DFT results

According to DFT-r2SCAN, lanarkite-type Pb2O5Se has a root-mean-square displacement of oxygen atoms along a at 298 K of 0.142 Å, a u_rms(O) along b at 298 K of 0.177 Å and an rms thermal displacement of O atoms parallel to c at 298 K of 0.166 Å. According to r²SCAN+rVV10, Ag2Ba3S4 (C2/m) has a root-mean-square displacement of sulfur atoms along a at 298 K of 0.103 Å, a u_rms(S) along b at 298 K of 0.104 Å and an rms thermal displacement of S atoms parallel to c at 298 K of 0.102 Å. At the DFT-r2SCAN level, ErS2 (P21/c) shows a root-mean-square displacement of erbium atoms along a at 298 K of 0.083 Å, a u_rms(Er) along b at 298 K of 0.080 Å, an rms thermal displacement of Er atoms parallel to c at 298 K of 0.083 Å, a root-mean-square displacement of sulfur atoms along a at 298 K of 0.081 Å, a u_rms(S) along b at 298 K of 0.088 Å and an rms thermal displacement of S atoms parallel to c at 298 K of 0.083 Å. According to DFT-r2SCAN, InScMnS4 (Imma) has a root-mean-square displacement of manganese atoms along a at 298 K of 0.116 Å, a u_rms(Mn) along b at 298 K of 0.121 Å, an rms thermal displacement of Mn atoms parallel to c at 298 K of 0.128 Å, a root-mean-square displacement of scandium atoms along a at 298 K of 0.104 Å, a u_rms(Sc) along b at 298 K of 0.097 Å and an rms thermal displacement of Sc atoms parallel to c at 298 K of 0.105 Å. According to DFT-r2SCAN, Eu2BrClF2 (P4mm) has an rms thermal displacement of F atoms parallel to c at 298 K of 0.113 Å and an rms vibrational amplitude of fluorine in a direction perpendicular to c at 298 K of 0.104 Å. According to DFT-r2SCAN, SrBr2·H2O (Pnma) has a root-mean-square displacement of strontium atoms along a at 298 K of 0.162 Å, a u_rms(Sr) along b at 298 K of 0.108 Å, an rms thermal displacement of Sr atoms parallel to c at 298 K of 0.149 Å, a root-mean-square displacement of oxygen atoms along a at 298 K of 0.136 Å, a u_rms(O) along b at 298 K of 0.149 Å and an rms thermal displacement of O atoms parallel to c at 298 K of 0.144 Å. At the r²SCAN+rVV10 level, La4N2Te2Se (C2/m) shows a root-mean-square displacement of lanthanum atoms along a at 298 K of 0.087 Å, a u_rms(La) along b at 298 K of 0.085 Å, an rms thermal displacement of La atoms parallel to c at 298 K of 0.091 Å, a root-mean-square displacement of nitrogen atoms along a at 298 K of 0.087 Å, a u_rms(N) along b at 298 K of 0.092 Å and an rms thermal displacement of N atoms parallel to c at 298 K of 0.099 Å. At the r²SCAN+U level, AlVMoO6 (P42nm) shows an rms thermal displacement of Al atoms parallel to c at 298 K of 0.059 Å, an rms vibrational amplitude of aluminum in a direction perpendicular to c at 298 K of 0.062 Å, an rms thermal displacement of V atoms parallel to c at 298 K of 0.071 Å, an rms vibrational amplitude of vanadium in a direction perpendicular to c at 298 K of 0.069 Å, an rms thermal displacement of Mo atoms parallel to c at 298 K of 0.065 Å and an rms vibrational amplitude of molybdenum in a direction perpendicular to c at 298 K of 0.060 Å. According to r²SCAN+rVV10, Sc2Te3 (R-3) has an rms thermal displacement of Sc atoms parallel to c at 298 K of 0.099 Å, an rms vibrational amplitude of scandium in a direction perpendicular to c at 298 K of 0.101 Å, an rms thermal displacement of Te atoms parallel to c at 298 K of 0.100 Å and an rms vibrational amplitude of tellurium in a direction perpendicular to c at 298 K of 0.097 Å. At the DFT-r2SCAN level, LuNaP2S6 (P-1) shows a root-mean-square displacement of phosphorus atoms along a at 298 K of 0.109 Å, a u_rms(P) along b at 298 K of 0.102 Å, an rms thermal displacement of P atoms parallel to c at 298 K of 0.107 Å, a root-mean-square displacement of sulfur atoms along a at 298 K of 0.133 Å, a u_rms(S) along b at 298 K of 0.119 Å and an rms thermal displacement of S atoms parallel to c at 298 K of 0.134 Å. At the DFT-r2SCAN level, YLaS3 (Pnma) shows a root-mean-square displacement of lanthanum atoms along a at 298 K of 0.082 Å, a u_rms(La) along b at 298 K of 0.071 Å, an rms thermal displacement of La atoms parallel to c at 298 K of 0.089 Å, a root-mean-square displacement of yttrium atoms along a at 298 K of 0.097 Å, a u_rms(Y) along b at 298 K of 0.076 Å and an rms thermal displacement of Y atoms parallel to c at 298 K of 0.083 Å. At the DFT-r2SCAN level, BeAg2GeO4 (I-4) shows an rms thermal displacement of O atoms parallel to c at 298 K of 0.106 Å and an rms vibrational amplitude of oxygen in a direction perpendicular to c at 298 K of 0.093 Å. According to DFT-r2SCAN, anti-Ruddlesden–Popper Ca4As2O (I4/mmm) has an rms thermal displacement of Ca atoms parallel to c at 298 K of 0.103 Å, an rms vibrational amplitude of calcium in a direction perpendicular to c at 298 K of 0.104 Å, an rms thermal displacement of As atoms parallel to c at 298 K of 0.080 Å, an rms vibrational amplitude of arsenic in a direction perpendicular to c at 298 K of 0.096 Å, an rms thermal displacement of O atoms parallel to c at 298 K of 0.179 Å and an rms vibrational amplitude of oxygen in a direction perpendicular to c at 298 K of 0.072 Å. At the DFT-r2SCAN level, V4La3SrO16 (P-4m2) shows an rms thermal displacement of O atoms parallel to c at 298 K of 0.096 Å and an rms vibrational amplitude of oxygen in a direction perpendicular to c at 298 K of 0.120 Å. At the DFT-r2SCAN level, ZnBeSe2 (Pna21) shows a root-mean-square displacement of selenium atoms along a at 298 K of 0.084 Å, a u_rms(Se) along b at 298 K of 0.084 Å and an rms thermal displacement of Se atoms parallel to c at 298 K of 0.082 Å. At the r²SCAN+rVV10 level, ScSbTe3 (Pnma) shows a root-mean-square displacement of scandium atoms along a at 298 K of 0.120 Å, a u_rms(Sc) along b at 298 K of 0.104 Å, an rms thermal displacement of Sc atoms parallel to c at 298 K of 0.123 Å, a root-mean-square displacement of antimony atoms along a at 298 K of 0.143 Å, a u_rms(Sb) along b at 298 K of 0.120 Å and an rms thermal displacement of Sb atoms parallel to c at 298 K of 0.182 Å. At the DFT-r2SCAN level, HfZrO4 (I41md) shows an rms thermal displacement of Hf atoms parallel to c at 298 K of 0.052 Å, an rms vibrational amplitude of hafnium in a direction perpendicular to c at 298 K of 0.063 Å, an rms thermal displacement of Zr atoms parallel to c at 298 K of 0.054 Å, an rms vibrational amplitude of zirconium in a direction perpendicular to c at 298 K of 0.067 Å, an rms thermal displacement of O atoms parallel to c at 298 K of 0.067 Å and an rms vibrational amplitude of oxygen in a direction perpendicular to c at 298 K of 0.079 Å. At the r²SCAN+rVV10 level, Ba2FeS3 (Pnma) shows a root-mean-square displacement of sulfur atoms along a at 298 K of 0.096 Å, a u_rms(S) along b at 298 K of 0.100 Å and an rms thermal displacement of S atoms parallel to c at 298 K of 0.100 Å. At the DFT-r2SCAN level, Ti3O3N2 (Cmcm) shows a root-mean-square displacement of nitrogen atoms along a at 298 K of 0.059 Å, a u_rms(N) along b at 298 K of 0.069 Å and an rms thermal displacement of N atoms parallel to c at 298 K of 0.066 Å. At the DFT-r2SCAN level, SnTi2CaO6 (Amm2) shows a root-mean-square displacement of tin atoms along a at 298 K of 0.080 Å, a u_rms(Sn) along b at 298 K of 0.085 Å, an rms thermal displacement of Sn atoms parallel to c at 298 K of 0.087 Å, a root-mean-square displacement of oxygen atoms along a at 298 K of 0.086 Å, a u_rms(O) along b at 298 K of 0.083 Å and an rms thermal displacement of O atoms parallel to c at 298 K of 0.102 Å. At the r²SCAN+U level, CoSr2O2Cl2 (I4/mmm) shows an rms thermal displacement of Sr atoms parallel to c at 298 K of 0.094 Å, an rms vibrational amplitude of strontium in a direction perpendicular to c at 298 K of 0.086 Å, an rms thermal displacement of Co atoms parallel to c at 298 K of 0.103 Å, an rms vibrational amplitude of cobalt in a direction perpendicular to c at 298 K of 0.068 Å, an rms thermal displacement of O atoms parallel to c at 298 K of 0.111 Å and an rms vibrational amplitude of oxygen in a direction perpendicular to c at 298 K of 0.080 Å. At the DFT-r2SCAN level, MgIn2B2O6 (P-1) shows a root-mean-square displacement of magnesium atoms along a at 298 K of 0.083 Å, a u_rms(Mg) along b at 298 K of 0.080 Å, an rms thermal displacement of Mg atoms parallel to c at 298 K of 0.087 Å, a root-mean-square displacement of indium atoms along a at 298 K of 0.083 Å, a u_rms(In) along b at 298 K of 0.087 Å and an rms thermal displacement of In atoms parallel to c at 298 K of 0.104 Å. At the DFT-r2SCAN level, Nd3WO9B (P63) shows an rms thermal displacement of O atoms parallel to c at 298 K of 0.087 Å and an rms vibrational amplitude of oxygen in a direction perpendicular to c at 298 K of 0.088 Å. At the r²SCAN+U level, Sr3CrB3O9 (R-3) shows an rms thermal displacement of O atoms parallel to c at 298 K of 0.079 Å and an rms vibrational amplitude of oxygen in a direction perpendicular to c at 298 K of 0.086 Å.